Calculations on the gas-phase dissociation YMe2 → YMe + CH3 with PBE0-D3(BJ)//ωB97X-D3(BJ) (remark: not checked against measurements) yield a bond dissociation energy D_0 of 2.53 eV.
Calculations on the gas-phase dissociation ZrCl2(OMe)2 → ZrCl(OMe)2 + Cl with B2GP-PLYP-D3(BJ)//ωB97X-D3(BJ) (remark: not checked against measurements) yield a bond dissociation energy D_0 of 5.13 eV.
With r2SCAN-D4//ωB97X-D3(BJ), we obtain for the gas-phase dissociation ClOF → ClF + O (remark: not checked against measurements) a bond dissociation energy D_0 of 2.04 eV.
Calculations on H atom loss from gaseous RhH(CO) to form Rh(CO) with PBE0-D3(BJ)//ωB97X-D3(BJ) (remark: not checked against measurements) yield a bond dissociation energy D_0 of 2.70 eV.
With PBE0-D3(BJ)//ωB97X-D3(BJ), we obtain for O atom loss from gaseous SeO2 to form SeO (remark: not checked against measurements) a bond dissociation energy D_0 of 3.89 eV.
With B2GP-PLYP-D3(BJ)//ωB97X-D3(BJ), we obtain for the gas-phase dissociation Ta(vinyl)Cl4 → TaCl4 + C2H3 (remark: not checked against measurements) a bond dissociation energy D_0 of 2.87 eV.
With B2GP-PLYP-D3(BJ)//ωB97X-D3(BJ), we obtain for I atom loss from gaseous SiFClI to form SiFCl (remark: not checked against measurements) a bond dissociation energy D_0 of 1.34 eV.
With ωB97M-V//ωB97X-D3(BJ), we obtain for the gas-phase dissociation YH(OMe)2 → YH(OMe) + OCH3 (remark: not checked against measurements) a bond dissociation energy D_0 of 4.96 eV.